Calculated properties

intermetallic FeCo4Sn5 (P4/mmm) by r²SCAN (remark: doubtful: two programs disagree under PBEsol) -> largest local magnetic moment (spin contribution) 1.575 μB
ScVNO (P4/mmm) by r²SCAN -> largest local magnetic moment (spin contribution) 2.326 μB
calcium cobalt niobium oxide Ca3CoNb2O9 (P-3m1) by r²SCAN -> largest local magnetic moment (spin contribution) 2.682 μB
calcium manganese chloride CaMnCl5 (C2/c) by HISS -> largest local magnetic moment (spin contribution) 3.892 μB
vanadium indium oxide V2InO6 (C2/m), +2.25% equibiaxial strain in (001), other strain components zero by HSE06 -> largest local magnetic moment (spin contribution) 0.591 μB
copper chromium tantalum sulfide Cu2Cr3TaS8 (R-3m) by HSE06 (remark: not the ground state) -> largest local magnetic moment (spin contribution) 2.964 μB
Cs2CuMnI5Cl (Fmm2), parallel spins by HSE06 -> largest local magnetic moment (spin contribution) 4.199 μB
CuCr4AlSe8 (F-43m), -2% uniaxial strain along [110] by HSE06 -> largest local magnetic moment (spin contribution) 3.191 μB
ordered CdMnS0.5Se1.5 (P1), uniaxial strain ε = -1.2% along [001] by r²SCAN -> largest local magnetic moment (spin contribution) 4.387 μB, energy relative to the unstrained structure 0.509 meV/atom, σ_uniaxial (tensile > 0) -0.518 GPa
strontium nickel oxide SrNi3O4 (Pm-3n), keeping the CaNi3O4 lattice by HSE06 -> largest local magnetic moment (spin contribution) 0.000 μB
LiGaMn2O6 (R3), spins ferromagnetic by r2SCAN0 -> largest local magnetic moment (spin contribution) 3.069 μB
RbCrSe2 (R-3m), spins up-up-down-down by LDA -> largest local magnetic moment (spin contribution) 2.852 μB, energy relative to the ferromagnetically initialized state 60.33 meV per Cr atom